Computed values

double perovskite Sr2YSbO6 was studied in DD-r2SCANH with spin-orbit coupling, where its DD-r2SCANH minimum direct gap minus fundamental gap equals 0.07 eV.